[r2SCAN+rVV10 with HSE06 band edges] film of LiAlGe(110) on cubic La2O3(110): valence band offset Ev(LiAlGe) − Ev(La2O3) = 4.47 eV, conduction band offset Ec(LiAlGe) − Ec(La2O3) = -0.116 eV